{"formula": "hafnon (hafnium silicate)", "case": "vacancy on the Si sublattice, charge 0, spin 1, about C1 symmetry, nucleus: O with 1 Si at 1.64 Å and 2 Hf at 2.14 to 2.24 Å, 2.67 Å from the atom with the most spin", "xc": "DFT-HSE06", "remark": "a lower, rearranged state exists; the state is in doubt", "net p spin on the atom (in its PAW sphere) [electrons]": 0.014}
{"formula": "a-Al2O3 with an OH site density of 7.2 sites/nm²", "case": "reaction O-[C3H9Si]* + MoO2Cl2 → O-MoOCl2(O[C3H9Si])* at a full inhibitor layer of (dimethylamino)trimethylsilane (bound by SiMe3(NMe2) + H* → SiC3H9* + C2H7N; 2.7 per nm²), less one molecule per cell,, simulation cell cross-section 1.11 nm²", "xc": "rev-vdW-DF2//r2SCAN+rVV10", "remark": "not checked against measurements; one patch of a glass that a learned potential made; the slab has a lower form", "reaction energy (from the separated reactants to the adsorbed products) [eV]": -1.10}
{"formula": "α-cristobalite SiO2(101) slab terminated with chlorine at 4.9 atoms/nm²", "case": "Mo(CO)6 adsorbed, 1.63 nm² surface unit cell, gas-phase pressure of 10 Pa", "xc": "transition-state theory on rev-vdW-DF2//r2SCAN+rVV10", "remark": "not checked against measurements", "log10 of the equilibrium fractional coverage by the intact molecule, ignoring reactions (250 °C)": -10.2}
{"formula": "As_2O≡Ga• near Al2O3 on cation-terminated In0.5Ga0.5As(001)", "case": "0.5 Å into the In0.5Ga0.5As from interface 2, the lower cation-terminated (001) face of In0.5Ga0.5As against Al2O3, total charge 0, reaction: among the atoms of Ga• + HF, a step that breaks In-As, In-F, Al-O and O-H and forms Ga-F, In-H and Al-F", "xc": "HISS + transition-state theory with a kT/h prefactor", "remark": "one path at one site in one model; a more direct path may be much lower; the products have a lower arrangement; not checked against measurements", "log10 of the zero-point-corrected reverse rate per second (at 125 °C)": 9.0, "log10 of the zero-point-corrected reverse rate per second (at 400 °C)": 10.8}
{"formula": "amorphous indium gallium oxide with an atomic In:Ga ratio of 1:5", "case": "Ga atom (bonded to 4 O; 3.61 Å from the defect) at an O vacancy holding one H (charge +1; as H on metal; the missing O was bonded to 3 Ga; nearest metals Ga at 2.0 Å, Ga at 2.2 Å, Ga at 2.7 Å, Ga at 3.0 Å and Ga at 3.3 Å)", "xc": "HSE06 on r2SCAN geometries", "remark": "such values missed their lab check; a learned potential made the glass; includes a lasting rearrangement of the glass", "quadrupole coupling C_Q of ⁷¹Ga [MHz]": 19.4}
{"formula": "amorphous porous organosilicate (SiCOH) with a 2:3 molar ratio of methyl groups to silicon (Si27C18O45H54 structural model)", "case": "one H2 molecule, at the bottleneck of one simulation cell, centered 1.94 Å from the nearest atom of the unperturbed glass, shortest guest–host contact H···H 2.32 Å", "xc": "r2SCAN on r2SCAN+rVV10 geometries", "remark": "not checked against measurements; the glass is a bond-switching model; one of the path's saddles is unconfirmed, so the barrier may be too low", "barrier to permeation (highest point of the easiest path through the glass, relative to the free gas) [eV]": 0.07, "barrier to diffusion (highest point of the easiest path through the glass, relative to the lowest site) [eV]": 0.10}
{"formula": "gaseous HfCl3(NH3)⁻", "case": "singlet, anion of: amminetrichlorohafnium", "xc": "ωB97X-D3(BJ)", "largest Cl-Hf-N angle [degrees]": 178}
{"formula": "amorphous indium zinc oxide with an atomic In:Zn ratio of 1:5", "case": "O atom (of a hydroxyl; neighbours Zn at 1.98 Å (which has 3 O), Zn at 2.06 Å (5 O), In at 2.27 Å (7 O); H at 0.972 Å; 0.97 Å from the defect) at interstitial H (charge -1; as a hydroxyl; nearest metals Zn at 2.4 Å, Zn at 2.5 Å, Zn at 2.5 Å, Zn at 2.5 Å and Zn at 2.6 Å)", "xc": "HSE06 on r2SCAN geometries", "remark": "such values missed their lab check; a learned potential made the glass; it may ionize in a larger cell; metals trap two of the electrons, and in HSE06 such forms are almost never as stable as charge +1", "quadrupole coupling C_Q of ¹⁷O [MHz]": -6.58, "field-gradient asymmetry η": 0.28}
{"formula": "gaseous [LaF3]2", "xc": "PBE0-D3(BJ)", "shortest La-F distance (centre to ligand) [Å]": 2.095, "longest La-F distance (centre to ligand) [Å]": 2.353, "intrinsic atomic orbital charge on the central La [e]": 1.55, "Bader charge on the central La [e]": 2.32, "distance between the two central atoms [Å]": 3.839}
{"formula": "*Al(CH3)Br → *Al(CH3) + *Br over W(110)", "xc": "optB88-vdW//rev-vdW-DF2", "remark": "this method puts whole depositions too far uphill; a bond is so stretched that an adsorbate may be little more than its pieces", "reaction energy (each species adsorbed separately) [eV]": -0.34}
{"formula": "4H-SiC", "sg": "P63mc", "case": "Al on Si's site, 4H polytype, charge 0, spin 1/2, on the hexagonal site of Si, about C1 symmetry, nucleus: C with 4 Si at 1.88 to 1.90 Å, 3.01 Å from the atom with the most spin", "xc": "PBEsol on HSE06 geometries", "remark": "the cell is far too small for this state; sensitive to the k-mesh", "net spin on the atom (in its Voronoi cell) [electrons]": 0.038}
{"formula": "the gas-phase reaction Zr(OMe)3(SMe) → Zr(OMe)3 + SMe", "xc": "r2SCAN-D4//PBE0-D3(BJ)", "remark": "not checked against measurements", "bond dissociation enthalpy at 298 K [kJ/mol]": 341.7}
{"formula": "reaction Ru(tmm)(CO)3* → Ru(CO)3* + tmm* on Ru/Si-terminated CsCl-type RuSi(110)", "case": "tmm: trimethylenemethane", "xc": "RPBE//rev-vdW-DF2", "remark": "the saddle is mainly another motion than the bond's breaking; the reactant is unbound in this method, so this means little", "activation barrier from the adsorbed reactant [eV]": 2.22}
{"formula": "gaseous N,N'-diisopropylacetamidine (HiPr-amd)", "case": "N atom (bonded to 2 C), gas phase, single molecule", "xc": "PBEsol ΔSCF on r2SCAN+rVV10 geometries", "core-level N 1s binding energy (from the vacuum level, calibrated to one measured line) [eV]": 402.89, "core-level N 1s binding-energy shift (relative to N bonded to 3 H in gaseous NH3) [eV]": -2.63}
{"formula": "non-crystalline In–Ga–Zn oxide with [In]:[Ga]:[Zn] = 2:2:1", "case": "O atom (bonded to 3 Ga at 1.88 to 1.98 Å), quenched sample no. 2, free of defects", "xc": "r2SCAN with semicore states", "remark": "such values missed their lab check; a learned potential made the glass", "quadrupole coupling C_Q of ¹⁷O [MHz]": 4.71}
{"formula": "bare Cu(111)", "case": "pentakis(dimethylamido)tantalum adsorbed on a full inhibitor layer of acetic acid (bound by AcOH → C2H3O2* + ½ H2; 6.7 per nm²), less one molecule per cell,, 1.48 nm² cell", "xc": "transition-state theory on optB88-vdW//r2SCAN+rVV10", "remark": "not checked against measurements; with estimated vibrations", "Arrhenius activation energy of molecular desorption (250 °C) [eV]": 0.93, "log10 of the rate constant of molecular desorption in s⁻¹ (150 °C)": 8.5, "log10 of the rate constant of molecular desorption in s⁻¹ (250 °C)": 10.7, "log10 of the rate constant of molecular desorption in s⁻¹ (350 °C)": 12.1}